DFT results

At the MACE-MPA-0 (machine-learned potential) level, Ni7Zn (Fm-3m) shows a lowest zone-centre optic mode frequency (negative when imaginary) of 123.5 cm^-1.